Computed values

We ran HSE06-D3(BJ) on r2SCAN+rVV10 geometries on one Se atom on free-standing monolayer 1H-MoS2 with O in place of one S of the upper face (remark: r2SCAN+rVV10 missed the one such barrier measured; bonds of the sheet break open; new bonds form within the sheet; the atom probably desorbs more easily than it passes; partly strain, at r2SCAN+rVV10's lattice constant) and found that its top-to-bottom penetration barrier from the landing site is 6.45 eV and its penetration barrier from the landing site, approaching from below is 6.44 eV. We ran RPBE on r2SCAN+rVV10 geometries on single Cr atom on suspended 1H-MoS2 monolayer with a nearest opposite-face pair of S vacancies at 6% biaxial tension (remark: not checked against measurements; assumes that the spin changes freely; leaving the opening costs more) and found that its penetration barrier through the sheet from the landing site is 1.48 eV.